Simulation summary

ZrCl, 2D form by PET-OMat-S (machine-learned potential) (remark: doubtful: it includes the strain energy of another functional's geometry) -> ΔEf -1.44 eV atom⁻¹